Simulation summary

When InTeF [P21/m] is calculated with r2SCAN with spin–orbit coupling, the valence spin splitting is 0.00 meV, the valence spin splitting coefficient α is 0.00 eV Å, the conduction spin splitting is 0.00 meV and the conduction spin splitting coefficient α is 0.00 eV Å.